Simulation summary

## Mn2Al5 (C2/m, no. 12)
r2SCAN results
volume per atom: 14.5 Å³/atom

## Sc6Pd5Ge (Immm, no. 71)
r2SCAN results
DOS at E_F: 0.60 per eV per atom

## Ca2GaBiAs (P21/m, no. 11)
r2SCAN+rVV10 results
electron occupation of the 4s subshell per gallium atom: 1.3
band center ε_4s − E_F of occupied Ga states: -6.74 eV
electron occupation of the 4p subshell per gallium atom: 2.4
electron occupation of the 6s subshell per bismuth atom: 1.7
band center ε_6s − E_F of occupied Bi states: -11.03 eV
electron occupation of the 6p subshell per bismuth atom: 3.9

## SrPt2P (P6222)
r2SCAN results
stiffness matrix element C11: 168 GPa
stiffness matrix element C12: 101 GPa
stiffness matrix element C13: 102 GPa
stiffness matrix element C33: 158 GPa
stiffness matrix element C44: 29.0 GPa

## C20H15FN2O2 (P-1, no. 2)
r2SCAN+rVV10 results
effective mass of holes at 11° to the ac-plane normal: 5.8 m₀
effective hole mass along a direction 10° from the a axis: 8.8 m₀
hole effective mass at 3° from the c* axis: 37 m₀

## Fr2SbF8 (C2/m, no. 12)
r2SCAN results
saturation magnetic polarisation J_s: 0.043 T

## RbAg2FeV2O8 (P-3, no. 147)
r2SCAN+U results
stiffness matrix element C11: 166 GPa
stiffness matrix element C12: 81.2 GPa
stiffness matrix element C13: 70.8 GPa
stiffness matrix element C33: 109 GPa
stiffness matrix element C44: 33.0 GPa
stiffness matrix element C14: -5.9 GPa

## Sr2Ag7In (P-4m2, no. 115)
r2SCAN results
absorption cross section per particle volume (C_abs/V) for a small sphere immersed in water, 400 to 700 nm: 36 μm²/μm³
absorption cross section per particle volume (C_abs/V) for a small sphere immersed in water, 700 to 1350 nm: 3.3 μm²/μm³

## Y2NiP2 (P63/mmc)
r2SCAN results
stiffness matrix element C11: 200 GPa
stiffness matrix element C12: 74.9 GPa
stiffness matrix element C13: 78.3 GPa
stiffness matrix element C33: 163 GPa
stiffness matrix element C44: 73.8 GPa

## ZnSnF4 (C2/c, no. 15)
r2SCAN results
zinc electric field gradient (V_zz): -3.40 ×10²¹ V/m²
EFG asymmetry (Zn): 0.02
unsigned quadrupole coupling constant (QCC) of Zn: 10.0 MHz
highest-frequency Zn NQR line: 3.01 MHz
tin electric field gradient (V_zz): 6.72 ×10²¹ V/m²
EFG asymmetry (Sn): 0.61

## Ti5WIn2 (I4/mmm, no. 139)
r2SCAN results
Ti 3d projected DOS at the Fermi level (states/eV per Ti atom): 0.70
W 5d projected DOS at the Fermi level (states/eV per W atom): 0.20
In 5s projected DOS at the Fermi level (states/eV per In atom): 0.008
In 5p projected DOS at the Fermi level (states/eV per In atom): 0.21

## WPt2Ag (P4/mmm, no. 123)
r2SCAN results
ε_1 at 633 nm: -7.6
imaginary part of the dielectric constant at a wavelength of 633 nm: 25

## V12Al3As (Pmmm, no. 47)
r2SCAN results
magnetic moment: 0.00 Bohr magnetons per atom

## HfPd6Ge (Cmmm, no. 65)
r2SCAN results
first-neighbor distance r(Pd–Ge): 2.61 Å
first-neighbor distance r(Hf–Pd): 2.71 Å
minimum Pd–Pd interatomic distance: 2.76 Å

## CuPd2Te4 (C2/m, no. 12)
r2SCAN results
interband part of Im ε(ω) at a photon energy of 0.5 eV: 92
interband part of Im ε(ω) at a photon energy of 0.75 eV: 49
interband part of Im ε(ω) at a photon energy of 1 eV: 47
interband part of Im ε(ω) at a photon energy of 1.25 eV: 42
interband part of Im ε(ω) at a photon energy of 1.5 eV: 29
interband part of Im ε(ω) at a photon energy of 2 eV: 11

## Na4Y3MnS8 (R-3m, no. 166)
r2SCAN results
on-site magnetic moment m_Mn: 4.00 Bohr magnetons

## ScMgZnSn (Pmmm, no. 47)
r2SCAN results
tin electric field gradient (V_zz): 16.4 ×10²¹ V/m²
EFG asymmetry (Sn): 0.59

## Ba2SrLaS4 (P2/m, no. 10)
r2SCAN+rVV10 results
stiffness matrix element C44: 47.2 GPa
stiffness matrix element C55: 45.8 GPa
stiffness matrix element C66: 34.0 GPa
stiffness matrix element C15: -16.7 GPa
stiffness matrix element C25: 17.3 GPa
stiffness matrix element C35: -0.3 GPa

## Ba3Al2UO8 (P-3m1, no. 164)
r2SCAN+U results
magnitude of m_s(U) with SOC: 1.58 Bohr magnetons
total spin magnetization with SOC: 1.92 μB per formula unit

## KCuUSe4 (P21/m, no. 11)
r2SCAN+rVV10 results
average Bader volume per K atom: 20.8 Å^3
average Bader volume per Cu atom: 13.6 Å^3
average Bader volume per U atom: 19.7 Å^3
average Bader volume per Se atom: 30.0 Å^3

## Rb4Y3PuO8 (R-3m, no. 166)
r2SCAN results
volume per atom: 17.4 Å³/atom

## Mo4Rh3Ir2 (C2/m, no. 12)
r2SCAN results
Bader partial charge averaged over Mo sites: 0.80 e
Bader partial charge averaged over Rh sites: -0.48 e
Bader partial charge averaged over Ir sites: -0.87 e

## Ba2MgZn3In4 (P-4m2, no. 115)
r2SCAN results
interband part of Im ε(ω) at a photon energy of 0.5 eV: 35
interband part of Im ε(ω) at a photon energy of 0.75 eV: 26
interband part of Im ε(ω) at a photon energy of 1 eV: 21
interband part of Im ε(ω) at a photon energy of 1.25 eV: 19
interband part of Im ε(ω) at a photon energy of 1.5 eV: 19
interband part of Im ε(ω) at a photon energy of 2 eV: 18

## Cu2Ga2Se3S (C2, no. 5)
r2SCAN shifted to the HSE06 gap results
theoretical offset of the absorption onset above the band gap: 0.11 eV
energy at which direct absorption first reaches 10 per micrometre: 2.71 eV
α_dir(589 nm): 4.9 per μm
ideal PCE at 0.5 μm absorber thickness (direct transitions only): 28.2 %

## Na4RuN3 (Cc, no. 9)
r2SCAN results
average spin moment per Ru atom including induced moments: 1 Bohr magnetons

## Y8Ag2Zn (C2/m, no. 12)
r2SCAN results
plasma energy: 1.70 eV
rms Fermi velocity ⟨v_F²⟩^(1/2): 2.09 ×10⁵ m/s
interconnect figure of merit ρλ: 37.1 ×10⁻¹⁶ Ω m²
smallest intraband plasma frequency: 1.60 eV
max. plasma freq.: 1.83 eV
ρλ along the most favorable axis: 32.9 ×10⁻¹⁶ Ω m²

## PdRh3Te6 (R3, no. 146)
r2SCAN results
DOS at E_F: 0.59 per eV per atom

## Ti6AuSb (Pm-3, no. 200)
r2SCAN results
electron occupation of the 5p subshell per antimony atom: 3.8
band center ε_5p − E_F of occupied Sb states: -4.21 eV

## La12AlSi5 (Immm, no. 71)
r2SCAN results
minimum Si–Si interatomic distance: 2.37 Å
first-neighbor distance r(La–Si): 3.07 Å
first-neighbor distance r(La–Al): 3.44 Å

## SnP4O12 (C2/c)
r2SCAN results
tin electric field gradient (V_zz): -5.79 ×10²¹ V/m²
EFG asymmetry (Sn): 0.58

## Ba2Ru3O9(OH) (P212121, no. 19)
HSE06 results
theoretical E_g: 1.68 eV

## YScS2 (R-3m, no. 166)
r2SCAN results
lightness (L*): 87
a* coordinate in CIELAB color space: -2
b* value: 35
C*: 35